| Crystal | Symmetry | Case | Method | Remark | Initial-state Sr 3d binding-energy shift from the perfect crystal (mean over 8 atoms 3.3 Å from the defect's centre) [eV] | Initial-state Ti 2p binding-energy shift from the perfect crystal (one atom 3.9 Å from the defect's centre) [eV] |
|---|---|---|---|---|---|---|
| tetragonal SrTiO3 | I4/mcm | Ni on Ti's site, charge 0 | r²SCAN | such values missed their lab check, which had only other elements | -0.06 | 0.04 |